PBEsol gives the band of the antisymmetric Si-C stretch of CH3 bonded to Si (mixed with the rock of CH3 bonded to Si; the lower in wavenumber of 2 such; 2 modes per cell) at the reacting site after the step N-H* + SiMe3(NMe2) → N-SiMe3* + HNMe2 on amorphous Si3N4 with 4.3 NH2/nm² and 4.3 NH/nm² (slab model with a cell area of 1.2 nm²) (remark: not checked against measurements; one small patch, and a learned potential made the glass; the product may have lower forms; rough, from few k-points) an infrared band strength per cell, summed over the two in-plane axes of 250 km/mol.

rev-vdW-DF2 gives the band of the rock of CH3 bonded to Si (mixed with the motion of the slab's own bonds; the highest in wavenumber of 3 such; 4 modes per cell) at the reacting site before the step O-H* + HfCl4 → O-HfCl3* + HCl on α-cristobalite SiO2(101) surface with 2.4 trimethylsiloxy and 2.4 OH groups per nm² (slab model with a cell area of 1.6 nm²) (remark: not checked against measurements; one of several forms of this termination; less sure, as it couples to atoms that were held) an infrared intensity per cell for polarization perpendicular to the surface of 38 km/mol.

rev-vdW-DF2 gives the band of the antisymmetric Mo-C stretch of C bonded to three Mo and O (mixed with the skeletal bend at C bonded to three Mo and O; one mode per cell) at the reacting site after the step CoCp(CO)2 → Co(C5H5)(CO)* + CO* on pristine Mo(110) (slab model with a cell area of 1.1 nm²) (remark: not checked against measurements; the product may have lower forms) an infrared intensity per cell for polarization perpendicular to the surface of 0.1 km/mol.

PBEsol gives the band of the symmetric Ge-H stretch of GeH3 bonded to Sn (one mode per cell) at the reacting site after the step Ge2H6(g) → GeH3* + GeH3* (at the two atoms of one dimer (bare Si and bare Sn)) on (001) face of silicon (2×1 structure, rest of the surface covered with H) (slab model with a cell area of 2.4 nm²) (remark: not checked against measurements; the product may have lower forms) an infrared intensity per cell for polarization perpendicular to the surface of 33 km/mol.

PBEsol gives the band of the Ga-O stretch of OH bonded to Ga (one mode per cell) at the reacting site after the step O-SiH2(NHtBu)* + H2O → O-SiH2(OH)* + tBuNH2 (earlier: SiH2(NHtBu)2 binds at O-H and loses NHtBu as tBuNH2) on amorphous InGaZnO4 with 6.9 OH/nm² (slab model with a cell area of 1.2 nm²) (remark: not checked against measurements; one small patch, and a learned potential made the glass; the product may have lower forms) an infrared intensity per cell for polarization perpendicular to the surface of 6.4 km/mol.

rev-vdW-DF2 gives the band of the in-plane vibration of H bonded to three Ru (the higher in wavenumber of 2 such; 2 modes per cell) at the reacting site after the step H2 → H* + H* (H2 dissociates at a bond to H) on Ru(0001), with a quarter layer of O in hcp hollows (2×2) (slab model with a cell area of 1.0 nm²) (remark: not checked against measurements; the product may have lower forms) an infrared intensity per cell for polarization perpendicular to the surface of 0.0 km/mol.

r2SCAN+rVV10 gives the band of the antisymmetric deformation of CH3 bonded to N (mixed with the antisymmetric deformation of CH3 bonded to C; scissor of CH2 bonded to C and N; 6 modes per cell) at the reacting site after the step O-H* + Hf(NEtMe)4 → O-Hf(NEtMe)3* + HNEtMe on Ge(100)-(2×1), with one OH and one H on each dimer, and every OH on the same side of the row (1.3 nm² cell) (remark: not checked against measurements; the product may have lower forms) an infrared intensity per cell for polarization perpendicular to the surface of 7.5 km/mol.

r2SCAN+rVV10 predicts that the band of the O-H stretch of OH bonded to Hf (one mode per cell) at the reacting site after the step O-H* + O-Hf(OH)3* → (O)2Hf(OH)2* + H2O (earlier: HfCl4 binds at O-H and loses Cl as HCl, then H2O replaces the grafted group's Cl with OH, releasing HCl (three times)) on hydroxylated m-HfO2(-111) surface (OH coverage: 2.3 nm⁻² terminal, 2.3 nm⁻² bridging) (slab model with a cell area of 1.3 nm²) (remark: not checked against measurements; the product may have lower forms) has an infrared intensity per cell for polarization perpendicular to the surface of 90 km/mol.

rev-vdW-DF2 predicts that the band of the O-H stretch of OH bonded to Hf (3 modes per cell) at the reacting site before the step O-H* + O-Hf(OH)3* → (O)2Hf(OH)2* + H2O (earlier: HfCl4 binds at O-H and loses Cl as HCl, then H2O replaces the grafted group's Cl with OH, releasing HCl (three times)) on hydroxylated (0001) surface of α-Al2O3 at a bridging OH coverage of 15.3 nm⁻² (slab model with a cell area of 1.4 nm²) (remark: not checked against measurements) has an infrared intensity per cell for polarization perpendicular to the surface of 52 km/mol.

rev-vdW-DF2 gives the band of the antisymmetric Hf-Cl stretch of Cl bonded to Hf and Rh (one mode per cell) at the reacting site after the step HfCl4 → HfCl3* + Cl* on pristine Rh(111) (slab model with a cell area of 1.0 nm²) (remark: not checked against measurements; the product may have lower forms) an infrared intensity per cell for polarization perpendicular to the surface of 0.5 km/mol.

r2SCAN+rVV10 gives the band of the bend of OH bonded to three La (mixed with the Hf-O stretch of O bonded to Hf and three La; skeletal bend at La bonded to eight O; the 2nd highest in wavenumber of 3 such; one mode per cell) at the reacting site after the step O-HfCl3* + H2O → O-HfCl2(OH)* + HCl (earlier: HfCl4 binds at O-H and loses Cl as HCl) on hydroxylated hexagonal La2O3(0001) surface with 10.0 OH/nm² (slab model with a cell area of 1.2 nm²) (remark: not checked against measurements; one of several forms of this termination; the product may have lower forms; less sure, as it couples to atoms that were held) an infrared intensity per cell for polarization perpendicular to the surface of 22 km/mol.